Within r²SCAN+D3(BJ), SnAu2H8 in P-1, #2 (+0.8% uniaxial strain along [100]) is found to have a lattice parameter along the a axis of 4.626 Å, a cell length b of 4.985 Å, a lattice parameter c of 6.093 Å, a crystal density of 7.021 g/cc, an average nearest-neighbour interatomic distance of 1.733 Å and a shortest bond length from Au to its first coordination sphere of 1.700 Å. CH8N4O4Te in P-1 (-1% biaxial strain in the (100) plane) was studied in r²SCAN+D3(BJ), where its lattice parameter along the a axis equals 6.932 Å, its cell length b equals 6.931 Å, its lattice parameter c equals 7.720 Å, its crystal density equals 2.708 g/cc, its average nearest-neighbour interatomic distance equals 1.239 Å and its shortest bond length from N to its first coordination sphere equals 1.010 Å. Ag2InGaO4 in P-3m1 was studied in r²SCAN, where its lattice parameter along the a axis equals 3.134 Å, its lattice parameter c equals 12.59 Å, its crystal density equals 7.200 g/cc and its average nearest-neighbour interatomic distance equals 2.079 Å. Within GGA-PBEsol, Mo2Ru3Co3 in Amm2 is found to have a lattice parameter along the a axis of 4.178 Å, a cell length b of 5.288 Å, a lattice parameter c of 9.089 Å, a crystal density of 11.11 g/cc and an average nearest-neighbour interatomic distance of 2.543 Å. RuMo4Ni in P3m1, #156 (at 10 GPa) was studied in r²SCAN, where its lattice parameter along the a axis equals 2.692 Å, its lattice parameter c equals 13.54 Å, its crystal density equals 10.62 g/cc, its average nearest-neighbour interatomic distance equals 2.652 Å, its shortest bond length from Mo to its first coordination sphere equals 2.602 Å and its maximum distance from Mo to its first-shell neighbors equals 2.900 Å. C16H11N3 in P-1, #2 (at 1 GPa) was studied in HSE06+D3, where its lattice parameter along the a axis equals 8.332 Å, its cell length b equals 8.446 Å, its lattice parameter c equals 8.733 Å, its crystal density equals 1.491 g/cc, its average nearest-neighbour interatomic distance equals 1.158 Å and its shortest bond length from H to its first coordination sphere equals 1.077 Å. Within r²SCAN, Cd2Sn2PSb3 in C2, #5 is found to have a lattice parameter along the a axis of 14.05 Å, a cell length b of 6.436 Å, a lattice parameter c of 6.375 Å, a crystal density of 5.511 g/cc, an average nearest-neighbour interatomic distance of 2.665 Å and an angle β between the conventional lattice vectors a and c of 116.2 deg. Within GGA-PBEsol, CaMgSb2 in I4/mmm, #139 is found to have a lattice parameter along the a axis of 4.370 Å, a lattice parameter c of 22.36 Å, a crystal density of 4.791 g/cc and an average nearest-neighbour interatomic distance of 3.033 Å. YHfNO2 in I212121, #24 (at 10 GPa) was studied in HSE, where its lattice parameter along the a axis equals 5.566 Å, its cell length b equals 5.639 Å, its lattice parameter c equals 7.848 Å, its crystal density equals 8.450 g/cc, its average nearest-neighbour interatomic distance equals 2.095 Å and its shortest bond length from Y to its first coordination sphere equals 2.223 Å. ScTe2 in Immm, #71 (+1.5% uniaxial strain along [010]) was studied in r²SCAN, where its lattice parameter along the a axis equals 3.984 Å, its cell length b equals 6.057 Å, its lattice parameter c equals 13.82 Å, its crystal density equals 5.979 g/cc, its average nearest-neighbour interatomic distance equals 2.922 Å and its shortest bond length from Sc to its first coordination sphere equals 2.889 Å. LiCrSe2 in R-3m, #166 was studied in r²SCAN, where its lattice parameter along the a axis equals 3.695 Å, its lattice parameter c equals 18.74 Å, its crystal density equals 4.876 g/cc and its average nearest-neighbour interatomic distance equals 2.600 Å. Hf2Sn3S6Se4 in P3m1, #156 (at 3 GPa) was studied in HSE06+D3, where its lattice parameter along the a axis equals 3.648 Å, its lattice parameter c equals 28.79 Å, its crystal density equals 6.111 g/cc, its average nearest-neighbour interatomic distance equals 2.568 Å, its shortest bond length from Se to its first coordination sphere equals 2.643 Å and its maximum distance from Se to its first-shell neighbors equals 2.646 Å. Within r²SCAN+D3(BJ), SiI3F in Pnma (at 4.5 GPa) is found to have a lattice parameter along the a axis of 8.512 Å, a cell length b of 10.41 Å, a lattice parameter c of 6.599 Å, a crystal density of 4.862 g/cc and an average nearest-neighbour interatomic distance of 2.072 Å. Within GGA-PBEsol, TiCo8 in I4/mmm, #139 (-2.4% uniaxial strain along [001]) is found to have a lattice parameter along the a axis of 7.507 Å, a lattice parameter c of 3.412 Å, a crystal density of 8.970 g/cc, an average nearest-neighbour interatomic distance of 2.399 Å, a shortest bond length from Ti to its first coordination sphere of 2.508 Å and a maximum distance from Ti to its first-shell neighbors of 2.548 Å. Na2Ga2SeTe3 in Fmm2, #42 (-1.2% biaxial strain in the (010) plane) was studied in GGA-PBEsol, where its lattice parameter along the a axis equals 6.573 Å, its cell length b equals 11.44 Å, its lattice parameter c equals 11.08 Å, its crystal density equals 5.159 g/cc, its average nearest-neighbour interatomic distance equals 2.728 Å and its shortest bond length from Ga to its first coordination sphere equals 2.441 Å. Within r²SCAN, Hf4MgC2As in P-6m2, #187 (+0.8% uniaxial strain along [0001]) is found to have a lattice parameter along the a axis of 3.339 Å, a lattice parameter c of 14.17 Å, a crystal density of 10.16 g/cc, an average nearest-neighbour interatomic distance of 2.469 Å, a shortest bond length from Mg to its first coordination sphere of 3.307 Å and a maximum distance from Mg to its first-shell neighbors of 3.339 Å.